compound  system  method  remark  segregation energy from the film's middle (negative if favorable) [eV per Mg]
a free-standing (100) film of 6 cation layers cut from polar orthorhombic (Pca21) HfO2  polar axis c, 1×2 cell, bare, doped with 1 Mg for Hf and 1 O vacancy per 51 Å² cell, dopants in the second cation layer  LDA on r²SCAN+rVV10 geometries  the same calculation in r2SCAN+rVV10 missed its lab check; the doped film is only metastable with the dopants in the middle; includes a rearrangement of a face with the dopants in the middle  -0.733
β-Ga2O3(100) slab in vacuum (6 cation layers, bulk space group C2/m)  Miller indices w.r.t. a = 12.2, b = 3.0, c = 5.8 Å, 2 by 1 supercell, clean, 1 V_O and 2 Mg_Ga per 35 Å², subsurface dopants (cation layer 2)  PBEsol on r²SCAN+rVV10 geometries  the same calculation in r2SCAN+rVV10 missed its lab check  -0.110